Relaxed structures from a DFT study of these cases:
- Mg on Ga's site with added H near the interface of amorphous HfO2 on amorphous InGaZnO4
- Mg on Ga's site near the interface of amorphous HfO2 on amorphous InGaZnO4

They can include metastable forms and reference structures, such as a clean host or a free molecule. Learned potentials proposed many of the starting structures, and made any amorphous part.

A periodic cell (Ga19HHf40In20MgO160Zn20), relaxed in r2SCAN:
261
Lattice="11 0 0 0 11 0 0 0 26.3517" pbc="T T T"
O 7.874 1.049 0.059
O 6.057 8.396 0.104
In 1.731 9.316 0.233
O 4.389 5.703 0.428
O 5.191 0.082 0.466
Ga 0.875 4.34 0.717
O 3.444 8.265 0.666
In 9.531 2.162 0.888
O 10.384 5.598 0.884
Zn 5.244 2.023 0.989
O 0.217 7.962 1.125
O 7.631 9.78 1.535
Zn 6.984 7.488 1.581
O 7.185 5.417 1.694
In 4.857 9.561 1.821
In 1.889 1.046 1.901
In 9.701 9.557 1.858
O 0.751 10.295 1.851
O 0.765 2.849 1.988
O 1.853 5.369 1.985
Zn 7.268 0.59 2.085
O 3.665 2.16 2.191
Ga 9.003 5.511 2.231
In 3.65 6.599 2.191
O 8.785 7.453 2.308
O 6.621 2.413 2.358
Ga 0.665 6.774 2.479
O 9.235 3.663 2.639
O 9.257 0.867 2.656
O 5.371 7.74 2.779
O 3.213 10.451 2.819
Zn 2.962 3.78 2.9
Zn 6.202 4.201 2.918
O 2.003 7.826 3.141
O 5.853 10.848 3.429
O 4.518 4.896 3.473
O 10.469 5.932 3.64
Ga 1.639 9.62 3.576
Zn 4.245 0.943 3.699
Zn 8.163 2.444 3.841
In 0.111 3.847 3.795
O 10.33 9.291 3.924
O 1.23 0.62 4.091
O 7.684 5.971 4.542
In 9.125 7.603 4.518
In 10.193 0.373 4.593
O 2.005 4.008 4.588
In 5.814 7.152 4.739
Ga 6.821 10.369 4.891
O 6.787 3.271 5.012
O 3.712 6.842 4.986
O 7.285 8.639 5.006
O 8.165 0.666 5.243
O 10.2 2.631 5.193
O 3.759 1.734 5.381
O 2.1 9.453 5.438
In 3.656 4.817 5.561
Ga 7.283 4.793 5.91
Zn 5.446 2.169 6.047
In 2.035 0.629 6.078
Ga 3.03 8.037 6.156
O 5.654 5.585 6.327
O 5.985 0.081 6.401
O 9.916 7.523 6.469
O 10.961 10.729 6.486
O 4.759 8.498 6.806
Zn 0.401 8.79 6.756
Ga 10.635 3.054 6.942
Ga 7.747 0.994 7.093
O 0.086 4.771 7.389
O 8.36 4.868 7.405
O 1.811 7.416 7.365
O 1.011 1.92 7.594
O 3.297 4.449 7.582
Ga 9.768 6.098 7.575
Ga 4.869 10.167 7.564
O 6.487 2.301 7.681
Zn 5.58 6.957 7.729
O 3.138 10.786 7.725
O 9.205 2.151 7.763
Zn 1.75 5.596 8.067
O 8.432 10.596 8.091
In 10.4 0.378 8.42
O 7.237 7.239 8.659
O 0.612 9.551 8.829
In 7.838 3.461 8.987
Zn 2.052 2.24 9.141
Ga 4.246 4.501 9.244
O 5.677 10.519 9.183
Zn 5.545 1.482 9.348
O 4.571 6.375 9.27
O 10.286 6.689 9.304
In 7.61 9.15 9.269
Ga 2.378 10.006 9.259
O 3.971 2.638 9.57
O 3.597 8.816 9.863
O 6.111 4.393 10.05
O 2.363 5.426 10.041
Ga 10.935 8.335 10.065
O 7.228 1.865 10.244
O 2.279 0.46 10.352
O 10.199 0.912 10.39
O 9.225 3.921 10.485
Ga 3.143 7.124 10.485
In 6.366 6.535 10.562
O 9.327 9.045 10.595
Ga 9.679 5.677 10.737
O 1.383 2.802 10.904
Mg 4.98 9.713 10.93
O 1.395 7.905 11.1
O 6.626 8.653 11.069
In 8.435 0.633 11.359
Zn 0.717 0.588 11.595
In 3.314 1.988 11.619
Ga 1.675 4.482 11.595
O 8.22 6.341 11.611
Zn 6.489 3.045 11.819
O 5.254 1.287 11.864
O 0.017 5.279 11.922
O 4.515 6.863 11.88
O 3.457 4.071 12.109
In 9.827 3.249 12.448
H 5.128 0.525 12.496
In 8.548 8.401 12.499
O 0.278 9.955 12.577
O 4.58 9.922 12.816
O 7.948 2.149 12.883
Ga 4.456 5.341 12.894
Ga 1.025 8.324 12.974
O 8.091 10.484 13.01
O 6.13 4.508 13.131
O 10.743 1.555 13.17
O 2.563 1.024 13.301
O 10.37 7.494 13.392
O 2.004 6.706 13.469
Zn 5.584 8.47 13.465
O 1.14 3.908 13.584
Zn 7.727 5.752 13.669
O 7.181 7.588 13.797
Zn 10.226 10.708 13.94
O 9.376 4.606 13.986
Hf 0.216 5.729 14.137
Zn 3.285 10.346 14.155
Hf 1.378 2.127 14.473
Hf 7.409 0.967 14.622
O 4.253 5.55 14.732
O 1.888 8.897 14.707
O 5.636 2.259 15.053
Hf 2.993 7.155 15.271
O 4.697 8.272 15.26
Hf 5.654 4.241 15.379
O 8.941 10.873 15.396
O 0.636 0.322 15.518
O 8.399 2.353 15.72
O 7.331 5.196 15.66
O 6.081 10.842 15.732
O 2.846 2.624 15.838
O 1.639 5.669 15.833
O 0.037 2.801 15.927
O 10.184 6.015 15.92
O 3.329 10.76 16.07
Hf 9.178 4.265 16.189
Hf 4.512 1.282 16.521
Hf 9.971 1.153 16.576
Hf 1.304 9.755 16.708
Hf 5.82 9.044 16.76
O 7.503 8.065 16.914
O 2.392 7.877 17.127
O 10.798 8.273 17.117
O 5.368 4.264 17.32
Hf 0.587 6.421 17.442
Hf 1.757 3.362 17.481
O 10.881 4.344 17.653
O 10.468 10.61 17.83
O 5.064 7.4 17.866
O 5.84 1.468 18.037
O 8.296 4.622 17.955
Hf 6.738 6.109 18.126
Hf 9.032 8.764 18.127
O 9.317 1.992 18.304
O 3.461 2.287 18.261
O 2.235 10.271 18.353
O 5.097 9.913 18.521
O 2.109 5.152 18.552
O 7.954 10.412 18.561
O 1.018 1.989 18.66
Hf 3.533 8.503 19.003
Hf 5.212 3.219 19.143
O 8.106 7.186 19.18
Hf 9.819 3.791 19.302
O 10.58 6.13 19.315
Hf 9.655 0.433 19.645
Hf 6.3 0.25 19.744
Hf 2.547 0.849 19.68
O 5.829 5.299 19.678
O 1.655 7.774 19.68
O 9.968 8.919 19.972
O 6.835 2.505 20.16
O 4.548 1.271 20.37
Hf 1.38 5.769 20.371
O 8.624 4.789 20.537
O 0.497 0.173 20.612
O 4.261 7.595 20.642
O 2.986 9.925 20.61
O 0.42 4.037 20.721
O 9.674 2.217 20.767
O 4.159 3.83 20.781
O 8.098 0.173 20.927
Hf 9.252 6.703 20.899
Hf 0.784 9.123 21.034
O 2.261 1.997 21.384
O 5.976 9.92 21.441
Hf 4.674 5.719 21.575
Hf 7.537 3.534 21.731
O 0.157 7.023 21.748
Hf 0.371 2.243 21.872
O 7.894 7.828 21.852
O 2.549 5.934 21.98
Hf 4.174 9.222 22.245
Hf 4.121 2.332 22.313
O 6.513 5.2 22.271
Hf 7.891 9.776 22.393
O 2.073 8.687 22.598
O 10.065 9.549 22.567
O 4.021 0.221 22.836
O 6.157 2.417 22.872
O 8.958 5.644 22.863
O 5.084 7.382 23.081
O 4.149 4.286 23.202
O 8.708 2.896 23.263
O 0.601 0.813 23.449
Hf 1.529 6.959 23.447
O 0.402 3.398 23.52
Hf 7.251 6.718 23.554
O 8.51 0.113 24.014
O 7.254 8.757 24.116
O 3.259 2.119 24.292
Hf 9.685 4.422 24.349
Hf 10.395 10.414 24.37
O 3.959 9.261 24.505
O 6.116 0.302 24.562
Hf 7.305 1.991 24.577
O 0.096 6.019 24.6
O 2.952 6.334 24.699
Hf 4.12 0.237 24.862
O 5.895 5.832 24.875
O 0.61 8.627 24.885
Hf 1.196 2.061 24.999
Hf 3.998 4.341 25.167
O 8.487 6.346 25.265
Hf 4.583 7.413 25.304
O 8.235 3.602 25.619
O 5.568 3.059 25.721
Hf 7.268 10.022 25.789
O 10.79 0.804 25.921
O 10.742 3.341 25.925
Hf 10.156 7.27 25.869
O 9.3 9.249 25.909
O 2.257 3.687 26.005
O 2.379 0.383 26.109
Zn 6.843 4.825 26.245

A periodic cell (Ga19HHf40In20MgO160Zn20, charge +2), relaxed in r2SCAN:
261
Lattice="11 0 0 0 11 0 0 0 26.3517" pbc="T T T"
O 7.855 1.012 0.092
O 6.065 8.385 0.116
In 1.73 9.302 0.232
O 4.408 5.704 0.43
O 5.188 0.085 0.459
Ga 0.889 4.344 0.717
O 3.448 8.253 0.663
In 9.52 2.184 0.884
O 10.382 5.594 0.883
Zn 5.224 2.038 0.985
O 0.213 7.961 1.122
Zn 6.989 7.505 1.61
O 7.605 9.781 1.564
O 7.185 5.418 1.71
In 4.839 9.56 1.812
In 9.714 9.575 1.849
O 0.765 10.294 1.849
In 1.884 1.05 1.899
Zn 7.251 0.604 2.044
O 0.777 2.861 1.996
O 1.865 5.38 1.978
O 3.666 2.159 2.187
Ga 9.012 5.511 2.234
In 3.663 6.594 2.224
O 6.657 2.423 2.317
O 8.786 7.464 2.285
Ga 0.674 6.779 2.477
O 9.243 0.844 2.63
O 9.239 3.661 2.643
O 5.374 7.757 2.792
O 3.223 10.453 2.833
Zn 2.956 3.773 2.908
Zn 6.223 4.199 2.963
O 2.008 7.835 3.131
O 5.878 10.9 3.383
O 4.518 4.876 3.468
O 10.461 5.943 3.629
Ga 1.64 9.623 3.579
Zn 4.232 0.947 3.703
In 0.115 3.856 3.8
Zn 8.197 2.447 3.869
O 10.325 9.294 3.912
O 1.231 0.622 4.089
O 7.67 6.004 4.538
In 9.126 7.615 4.524
In 10.199 0.368 4.592
O 2.003 4.017 4.594
In 5.8 7.198 4.775
Ga 6.832 10.397 4.858
O 6.776 3.309 4.97
O 3.694 6.83 4.96
O 7.293 8.672 4.977
O 8.168 0.698 5.221
O 10.194 2.636 5.189
O 3.75 1.748 5.375
O 2.082 9.447 5.439
In 3.654 4.814 5.576
Ga 7.274 4.822 5.9
Zn 5.447 2.18 6.016
In 2.029 0.63 6.084
Ga 3.009 8.021 6.137
O 5.644 5.601 6.331
O 5.977 0.093 6.359
O 9.919 7.526 6.471
O 10.952 10.739 6.489
O 4.762 8.483 6.751
Zn 0.396 8.798 6.769
Ga 10.643 3.054 6.941
Ga 7.754 0.995 7.077
O 0.086 4.769 7.405
O 8.349 4.893 7.395
O 1.815 7.416 7.377
Ga 4.869 10.153 7.515
O 1.01 1.919 7.601
O 6.495 2.311 7.645
O 3.296 4.457 7.603
Ga 9.777 6.101 7.576
Zn 5.549 6.959 7.747
O 3.141 10.769 7.711
O 9.202 2.164 7.761
Zn 1.751 5.599 8.088
O 8.427 10.608 8.087
In 10.393 0.383 8.434
O 7.199 7.283 8.679
O 0.595 9.55 8.828
In 7.831 3.472 8.947
O 5.693 10.511 9.123
Zn 2.052 2.231 9.152
Ga 2.374 9.987 9.246
Zn 5.532 1.474 9.271
Ga 4.215 4.512 9.284
O 4.554 6.39 9.295
O 10.265 6.681 9.317
In 7.576 9.189 9.29
O 3.982 2.628 9.578
O 3.61 8.83 9.873
O 6.118 4.435 10.047
O 2.384 5.41 10.083
Ga 10.913 8.334 10.064
O 2.255 0.447 10.332
O 7.144 1.916 10.255
O 10.135 0.937 10.4
O 9.115 3.942 10.535
Ga 3.141 7.146 10.506
In 6.358 6.573 10.563
O 9.305 9.052 10.597
Ga 9.654 5.684 10.76
O 1.398 2.762 10.928
Mg 4.949 9.845 10.939
O 1.382 7.898 11.09
O 6.578 8.699 11.129
In 8.35 0.656 11.347
Zn 0.686 0.61 11.562
In 3.375 1.917 11.602
Ga 1.693 4.437 11.622
O 8.204 6.379 11.633
Zn 6.647 3.25 11.728
O 5.195 0.852 11.753
O 0.004 5.229 11.916
O 4.537 6.834 11.916
O 3.506 4.002 12.09
In 9.835 3.242 12.449
In 8.539 8.43 12.51
H 4.999 0.312 12.554
O 0.309 9.974 12.581
O 4.346 9.661 12.82
O 7.921 2.175 12.866
Ga 4.457 5.288 12.899
Ga 1.024 8.327 12.964
O 8.105 10.509 13.018
O 6.164 4.532 13.144
O 10.766 1.566 13.18
O 2.637 1.034 13.335
O 10.364 7.49 13.367
Zn 5.501 8.312 13.35
O 2.002 6.709 13.465
O 1.187 3.924 13.582
Zn 7.745 5.783 13.698
O 7.16 7.616 13.825
Zn 10.235 10.719 13.932
O 9.378 4.605 13.992
Hf 0.214 5.728 14.129
Zn 3.206 10.303 14.184
Hf 1.403 2.131 14.46
Hf 7.422 0.981 14.617
O 4.236 5.507 14.731
O 1.837 8.864 14.748
O 5.645 2.258 15.044
O 4.72 8.212 15.223
Hf 2.98 7.128 15.273
Hf 5.665 4.235 15.384
O 8.959 10.889 15.395
O 0.662 0.325 15.53
O 8.416 2.365 15.717
O 7.332 5.218 15.682
O 6.085 10.841 15.707
O 2.863 2.612 15.842
O 1.637 5.651 15.835
O 0.068 2.808 15.924
O 10.188 6.023 15.914
O 3.357 10.716 16.086
Hf 9.184 4.272 16.191
Hf 4.502 1.273 16.5
Hf 9.993 1.161 16.575
Hf 5.814 9.044 16.719
Hf 1.279 9.738 16.72
O 7.494 8.07 16.917
O 2.386 7.86 17.134
O 10.787 8.265 17.137
O 5.373 4.255 17.321
Hf 0.588 6.415 17.446
Hf 1.759 3.362 17.471
O 10.876 4.342 17.648
O 5.043 7.399 17.827
O 10.461 10.609 17.837
O 5.819 1.444 18.033
O 8.297 4.627 17.963
Hf 6.755 6.1 18.111
Hf 9.026 8.765 18.137
O 9.327 2.001 18.305
O 3.459 2.277 18.26
O 2.233 10.258 18.357
O 5.113 9.887 18.515
O 2.107 5.145 18.553
O 7.956 10.42 18.578
O 1.019 1.985 18.652
Hf 3.517 8.5 18.993
Hf 5.205 3.215 19.137
O 8.103 7.18 19.176
Hf 9.822 3.801 19.31
O 10.579 6.108 19.321
Hf 9.64 0.447 19.645
Hf 2.536 0.844 19.673
O 5.827 5.301 19.668
O 1.648 7.766 19.683
Hf 6.297 0.231 19.753
O 9.961 8.886 19.986
O 6.826 2.488 20.15
O 4.54 1.256 20.367
Hf 1.383 5.757 20.374
O 8.62 4.791 20.549
O 0.479 0.17 20.612
O 4.262 7.59 20.632
O 2.975 9.915 20.612
O 0.425 4.023 20.724
O 9.649 2.228 20.783
O 4.154 3.823 20.771
O 8.092 0.171 20.942
Hf 9.255 6.711 20.898
Hf 0.783 9.116 21.034
O 2.256 1.985 21.384
O 5.968 9.911 21.441
Hf 4.679 5.711 21.562
Hf 7.545 3.506 21.72
O 0.16 7.017 21.753
Hf 0.364 2.233 21.872
O 7.879 7.82 21.853
O 2.555 5.93 21.983
Hf 4.166 9.207 22.236
Hf 4.113 2.322 22.3
O 6.514 5.178 22.273
Hf 7.896 9.771 22.4
O 2.067 8.68 22.604
O 10.045 9.546 22.581
O 4.02 0.211 22.827
O 6.154 2.401 22.872
O 8.965 5.652 22.87
O 5.083 7.359 23.08
O 4.149 4.274 23.189
O 8.687 2.901 23.285
Hf 1.524 6.949 23.445
O 0.595 0.804 23.456
O 0.389 3.389 23.521
Hf 7.252 6.705 23.541
O 8.496 0.104 24.04
O 7.246 8.741 24.119
O 3.257 2.112 24.284
Hf 9.683 4.414 24.362
Hf 10.393 10.412 24.381
O 3.96 9.251 24.501
O 6.106 0.293 24.562
Hf 7.278 1.994 24.579
O 0.089 6.017 24.607
O 2.954 6.321 24.706
Hf 4.106 0.23 24.856
O 5.88 5.811 24.876
O 0.594 8.627 24.89
Hf 1.19 2.06 25.001
Hf 3.997 4.33 25.148
O 8.472 6.316 25.272
Hf 4.575 7.41 25.302
O 5.573 3.052 25.71
O 8.241 3.57 25.66
Hf 7.256 10.007 25.772
O 10.772 0.814 25.929
O 10.753 3.349 25.928
Hf 10.144 7.261 25.877
O 9.283 9.246 25.937
O 2.267 3.679 26.004
O 2.372 0.375 26.103
Zn 6.857 4.835 26.254

A periodic cell (Ga19HHf40In20MgO160Zn20, charge +3, net moment 1 μB), relaxed in r2SCAN:
261
Lattice="11 0 0 0 11 0 0 0 26.3517" pbc="T T T"
O 7.829 0.975 0.105
O 6.043 8.367 0.128
In 1.732 9.316 0.217
O 5.188 0.074 0.449
O 4.358 5.705 0.46
Ga 0.93 4.375 0.711
O 3.42 8.225 0.715
In 9.485 2.203 0.855
O 10.417 5.632 0.928
Zn 5.226 2.036 0.97
O 0.195 8.009 1.1
Zn 6.978 7.484 1.61
O 7.587 9.79 1.58
O 7.18 5.41 1.722
In 4.826 9.564 1.804
In 9.723 9.614 1.831
O 0.775 10.326 1.833
In 1.899 1.069 1.901
O 1.936 5.468 1.908
Zn 7.24 0.613 2.026
O 0.893 2.944 2.04
O 3.695 2.152 2.187
O 6.696 2.435 2.278
Ga 9.009 5.521 2.266
O 8.781 7.484 2.273
Ga 0.64 6.782 2.413
In 3.62 6.687 2.483
O 9.239 0.844 2.606
O 9.261 3.662 2.635
O 5.401 7.79 2.824
Zn 2.932 3.772 2.876
O 3.223 10.444 2.852
Zn 6.214 4.188 2.973
O 1.912 7.852 3.184
O 5.896 10.936 3.365
O 4.506 4.86 3.455
O 10.46 5.958 3.623
Ga 1.593 9.654 3.585
Zn 4.225 0.946 3.711
In 0.12 3.88 3.822
Zn 8.208 2.469 3.87
O 10.343 9.331 3.896
O 1.228 0.647 4.087
O 7.701 6.036 4.546
In 9.167 7.642 4.524
In 10.198 0.395 4.598
O 2.013 4.095 4.577
In 5.861 7.261 4.82
Ga 6.85 10.435 4.846
O 6.767 3.34 4.949
O 3.727 6.856 4.882
O 7.35 8.724 4.974
O 8.17 0.742 5.215
O 10.194 2.651 5.194
O 3.747 1.768 5.37
O 2.086 9.471 5.436
In 3.683 4.823 5.562
Ga 7.284 4.843 5.895
Zn 5.444 2.192 6.019
In 2.034 0.638 6.089
Ga 3.016 8.029 6.085
O 5.975 0.103 6.344
O 5.654 5.639 6.315
O 9.938 7.533 6.474
O 10.953 10.744 6.486
O 4.778 8.477 6.711
Zn 0.415 8.8 6.777
Ga 10.646 3.058 6.952
Ga 7.759 1.004 7.081
O 1.846 7.401 7.33
O 0.094 4.773 7.406
O 8.352 4.9 7.394
Ga 4.876 10.147 7.5
O 1.016 1.923 7.598
O 6.498 2.319 7.635
O 3.33 4.469 7.588
Ga 9.786 6.105 7.577
O 3.15 10.762 7.706
O 9.206 2.167 7.767
Zn 5.531 6.963 7.767
Zn 1.769 5.594 8.071
O 8.422 10.607 8.081
In 10.39 0.375 8.432
O 7.183 7.299 8.689
O 0.599 9.535 8.819
In 7.834 3.474 8.949
O 5.694 10.501 9.114
Zn 2.05 2.22 9.156
Ga 2.377 9.981 9.239
Zn 5.537 1.471 9.261
Ga 4.22 4.505 9.29
O 4.555 6.384 9.312
O 10.258 6.683 9.321
In 7.569 9.198 9.305
O 3.985 2.619 9.572
O 3.61 8.821 9.866
O 6.125 4.434 10.041
O 2.382 5.405 10.072
Ga 10.909 8.333 10.069
O 2.257 0.437 10.328
O 7.143 1.907 10.252
O 10.139 0.93 10.396
O 9.099 3.942 10.549
Ga 3.136 7.141 10.508
In 6.364 6.568 10.571
O 9.299 9.056 10.601
Ga 9.654 5.682 10.767
O 1.401 2.754 10.929
Mg 4.936 9.843 10.936
O 1.381 7.893 11.091
O 6.559 8.694 11.162
In 8.357 0.656 11.352
Zn 0.687 0.597 11.559
In 3.375 1.912 11.598
Ga 1.696 4.433 11.616
O 8.208 6.388 11.64
O 5.179 0.805 11.741
Zn 6.677 3.267 11.722
O 0.007 5.221 11.915
O 4.541 6.837 11.93
O 3.519 4.002 12.065
In 9.846 3.235 12.454
In 8.557 8.433 12.526
H 5.029 0.356 12.596
O 0.309 9.962 12.579
O 4.314 9.617 12.828
O 7.929 2.171 12.865
Ga 4.459 5.279 12.901
Ga 1.028 8.318 12.967
O 8.104 10.506 13.021
O 6.171 4.535 13.141
O 10.782 1.558 13.177
O 2.66 1.024 13.338
Zn 5.511 8.293 13.319
O 10.367 7.481 13.37
O 2.006 6.701 13.466
O 1.203 3.92 13.574
Zn 7.753 5.779 13.701
O 7.162 7.618 13.834
Zn 10.262 10.717 13.944
O 9.385 4.598 13.993
Hf 0.218 5.717 14.131
Zn 3.191 10.298 14.202
Hf 1.418 2.128 14.458
Hf 7.442 0.972 14.622
O 4.234 5.49 14.731
O 1.836 8.852 14.753
O 5.661 2.249 15.042
O 4.734 8.197 15.18
Hf 2.98 7.11 15.274
Hf 5.672 4.225 15.38
O 8.982 10.886 15.398
O 0.682 0.316 15.534
O 8.436 2.36 15.719
O 7.337 5.213 15.679
O 6.102 10.826 15.693
O 2.876 2.603 15.839
O 1.638 5.638 15.836
O 0.089 2.804 15.919
O 10.191 6.015 15.914
O 3.386 10.69 16.099
Hf 9.185 4.267 16.195
Hf 4.515 1.264 16.5
Hf 10.013 1.161 16.583
Hf 5.81 9.041 16.707
Hf 1.27 9.719 16.723
O 7.486 8.062 16.923
O 2.382 7.848 17.133
O 10.783 8.251 17.147
O 5.383 4.259 17.319
Hf 0.583 6.399 17.449
Hf 1.758 3.349 17.465
O 10.869 4.33 17.653
O 5.023 7.387 17.791
O 10.459 10.597 17.844
O 5.83 1.438 18.027
O 8.293 4.628 17.968
Hf 6.752 6.093 18.105
Hf 9.021 8.756 18.142
O 9.322 1.999 18.304
O 3.459 2.269 18.255
O 2.23 10.236 18.359
O 5.116 9.867 18.513
O 1.015 1.955 18.628
O 2.099 5.134 18.556
O 7.955 10.411 18.58
Hf 3.514 8.49 18.985
Hf 5.21 3.203 19.118
O 8.092 7.177 19.185
Hf 9.811 3.803 19.314
O 10.573 6.094 19.332
Hf 9.627 0.446 19.64
Hf 6.289 0.219 19.736
Hf 2.529 0.835 19.651
O 5.834 5.301 19.676
O 1.648 7.752 19.688
O 9.952 8.853 20
O 6.822 2.49 20.152
O 4.535 1.244 20.361
Hf 1.375 5.741 20.374
O 0.467 0.16 20.615
O 8.619 4.796 20.57
O 4.269 7.589 20.637
O 2.968 9.904 20.612
O 4.146 3.818 20.744
O 0.423 4.005 20.729
O 9.645 2.22 20.779
O 8.081 0.161 20.941
Hf 9.246 6.72 20.902
Hf 0.783 9.105 21.027
O 2.246 1.972 21.368
O 5.957 9.901 21.446
Hf 4.672 5.702 21.536
Hf 7.523 3.518 21.714
O 0.152 7.005 21.765
Hf 0.357 2.211 21.862
O 7.854 7.801 21.882
O 2.552 5.932 21.984
Hf 4.154 9.206 22.226
Hf 4.105 2.296 22.256
O 6.486 5.179 22.315
Hf 7.873 9.768 22.397
O 2.057 8.67 22.608
O 10.02 9.545 22.589
O 3.988 0.2 22.829
O 6.141 2.388 22.867
O 8.941 5.661 22.91
O 4.132 4.261 23.139
O 5.073 7.352 23.128
O 8.67 2.899 23.266
Hf 1.508 6.941 23.44
O 0.596 0.802 23.467
O 0.377 3.38 23.521
Hf 7.224 6.704 23.559
O 8.479 0.114 24.041
O 7.241 8.73 24.132
O 3.271 2.14 24.275
Hf 9.701 4.392 24.334
Hf 10.381 10.414 24.374
O 6.093 0.264 24.535
Hf 7.267 1.959 24.545
O 3.911 9.259 24.535
O 0.063 6.024 24.615
O 2.932 6.298 24.731
Hf 4.096 0.247 24.844
O 0.573 8.635 24.889
Hf 1.184 2.067 25.011
O 5.786 5.766 25.005
Hf 4.013 4.257 25.067
O 8.42 6.297 25.328
Hf 4.51 7.434 25.304
O 5.583 3.016 25.681
O 8.281 3.503 25.661
Hf 7.225 9.992 25.766
O 10.743 0.842 25.927
Hf 10.115 7.269 25.88
O 9.258 9.256 25.943
O 10.777 3.379 25.956
O 2.291 3.68 25.997
O 2.361 0.401 26.096
Zn 6.99 4.827 26.239
